Computed values

Calculations on interstitial C in monoclinic HfO2 (P21/c) (net spin 1 μB at charge +3 and 0 μB at charge +2, in a metastable form at charge +3) with DD-r2SCAN (remark: one charge is never the lowest (negative U); such values missed their lab check) yield a Franck–Condon relaxation energy in charge state +3 after a vertical transition from charge state +2 of 1.34 eV, a dimensionless Huang–Rhys coupling constant S for the defect relaxing in charge state +3 from its charge +2 geometry of 37, an effective harmonic phonon energy of the q = +3 potential energy curve in the +3/+2 configuration coordinate diagram of 32 meV, a Franck–Condon relaxation energy in charge state +2 after a vertical transition from charge state +3 of 1.72 eV, a dimensionless Huang–Rhys coupling constant S for the defect relaxing in charge state +2 from its charge +3 geometry of 41 and an effective harmonic phonon energy of the q = +2 potential energy curve in the +3/+2 configuration coordinate diagram of 38 meV.